Simulation summary

Formula & Space group & Functional & Result \\
\hline
cubic AgEuH$_6$Ir & F$\bar{4}$3m & HSE & calculated energy gap 1.73 eV \\
gamma-CuTi-type AgZr & - & r²SCAN & shortest Ag–Ag distance 2.87 Å; distance between the nearest zirconium and silver atoms 3.06 Å \\